{"formula": "threefold-coordinated Si with two O and one Si neighbours and an unpaired dangling bond, near the SiO₂/Si(110) interface", "case": "1.4 Å into the amorphous SiO2 from interface 1, total charge 0, reaction: Si• + HCl → Si-Cl + H", "xc": "HSE06", "remark": "one path at one site in one model; not checked against measurements", "forward barrier height [eV]": 0.68, "activation energy for the reverse reaction, E_a,r [eV]": 0.69, "reaction energy, ΔE [eV]": -0.01}
{"formula": "clean W(110)", "case": "reaction Ru(tmm)(CO)3 → Ru(CO)3* + tmm* (Ru(tmm)(CO)3 = tricarbonyl(trimethylenemethane)ruthenium), 1.13 nm² periodic slab, gas held at 10 Pa", "xc": "transition-state theory on r²SCAN+rVV10", "remark": "this method missed its lab check on sticking probabilities; a higher saddle may lie on the way; the adsorbed molecule has a nearly broken bond; with estimated vibrations", "log10(A / s⁻¹) for the reaction from the adsorbed state at 250 °C": 13.5, "log10(k/s⁻¹) from the adsorbed state at 250 °C": 3.3}
{"formula": "monoclinic P21/c Hf₀.₅Zr₀.₅O₂ with 6.25% cation-site Sc doping and 1.56% of O sites vacant for charge compensation", "case": "no applied stress, one SQS realization with cell contents Hf₁₅Zr₁₅Sc₂O₆₃", "xc": "PBEsol", "remark": "not checked against measurements", "average high-frequency dielectric constant ε_∞": 5.08}
{"formula": "gaseous GeF(dmamp)", "case": "name: (1-dimethylamino-2-methyl-2-propoxo)fluorogermanium", "xc": "PBE0-D3(BJ)//ωB97X-D3(BJ)", "remark": "not checked against measurements", "vertical IP [eV]": 8.55, "adiabatic IP [eV]": 7.93}
{"formula": "Cl-terminated Si(111) with one Cl per top-layer Si atom", "case": "etch step F(g) → F (on its neighbour Si), with the surface's Si-Si parted (the first reaction of F• near the Si-Si back bond of (*Si)2SiCl2; once the site has reacted with 1 Cl2), lateral cell area of 1.15 nm²", "xc": "r²SCAN+rVV10", "remark": "an adsorbed atom starts beneath the surface; includes the strain of a crowded layer", "difference in zero-point vibrational energy between the product and the separated reactants [eV]": 0.06}
{"formula": "amorphous SiO₂ with 4.1 OH per 100 Å² of surface", "case": "reaction AlMe2(OiPr) → AlC4H10O* + CH3* (AlMe2(OiPr) = isopropoxodimethylaluminium), lateral cell area: 1.45 nm²", "xc": "optB88-vdW//r²SCAN+rVV10", "remark": "r2SCAN+rVV10 missed its lab check on barriers; one patch of a glass that a learned potential made; the slab has a lower form", "apparent barrier (transition state vs. separated reactants) [eV]": 1.76}
{"formula": "aqueous Si–N cleavage of the Si(NH₂)₂F-NH₂ cluster model of SiN_x with water as the reactant and H₃PO₄ as the promoter", "case": "with 3 extra explicit water molecules and 1 M etchant, via an associative route", "xc": "ωB97M-V/SMD//B3LYP-D4", "remark": "this method missed its lab check; the change with temperature is unreliable; ωB97M-V's Si-N barriers are far below those from measured etch rates", "largest free energy barrier at 80 °C measured from the reactants or any preceding on- or off-pathway minimum [kJ/mol]": 100.2, "base-10 logarithm of the per-bond Eyring rate in s⁻¹ at 80 °C and an etchant concentration of 1 mol L⁻¹": -2.0, "largest free energy barrier at 160 °C measured from the reactants or any preceding on- or off-pathway minimum [kJ/mol]": 101.6, "base-10 logarithm of the per-bond Eyring rate in s⁻¹ at 160 °C and an etchant concentration of 1 mol L⁻¹": 0.7}
{"formula": "CO adsorbed on amorphous Al₂O₃ with 7.2 F per nm²", "case": "adsorbed without dissociation, 0.90/nm²", "xc": "r²SCAN+rVV10", "remark": "one small patch, and a learned potential made the glass; the surface is metastable, as it has a lower form", "net Bader charge of the adsorbate [e]": 0.01, "vacuum energy level shift on adsorption [eV]": -0.45}
{"formula": "alpha-quartz GeO2", "sg": "P3121", "case": "B on Ge's site, charge -1, atom: O with 1 B at 1.48 Å and 1 Ge at 1.72 Å, 1.5 Å from the defect", "xc": "PBEsol ΔSCF on r²SCAN geometries", "remark": "such values missed their lab check", "O 1s core-level binding energy shift from the defect-free crystal [eV]": -1.39}
{"formula": "rock-salt magnesium monoxide", "case": "C hopping between interstitial positions, path: the lowest for long-range travel, charge +4", "xc": "PBEsol", "remark": "not checked against measurements", "E_m [eV]": 2.50, "ΔV_m (> 0 if the migration barrier rises under compression) [Å³]": 5.0, "strain derivative of the migration barrier for biaxial strain in the (001) plane (tensile positive), minimum over orientations [meV/%]": -282, "biaxial strain sensitivity of the activation energy for migration, (001) plane, tension positive, signed maximum over orientations [meV/%]": 39, "min. dE_m/dε over orientations (uniaxial stress ∥ [110], tensile ε > 0) [meV/%]": -201, "upper limit over orientations of the slope of hopping barrier versus tensile strain, uniaxial loading along [110] [meV/%]": 22}
{"formula": "solid Sc(C5Me5)2(CH2SiMe3) (CH2SiMe3 has SMILES C[Si](C)(C)[CH2-])", "case": "P21/c molecular crystal with 4 formula units in the primitive unit cell", "xc": "rev-vdW-DF2", "remark": "this method missed its lab check on differences between like compounds; this functional's sublimation energies depend on the pseudopotentials", "electronic sublimation energy (no vibrational corrections) [kJ/mol]": 140.0, "estimated sublimation enthalpy ΔH_sub at 298 K (static ΔE_sub − 2RT) [kJ/mol]": 135.1, "static sublimation energy without molecular relaxation [kJ/mol]": 146.4, "energy change upon gas-phase geometry optimization of a molecule extracted from the crystal [kJ/mol]": -6.4}
{"formula": "ring-C6 adsorbed on Rh(111)", "case": "ring-C6: a ring of bare carbon atoms", "xc": "rev-vdW-DF2", "remark": "this method missed its lab check", "formation energy w.r.t. CH₄(g) + H₂(g) [eV]": 10.35}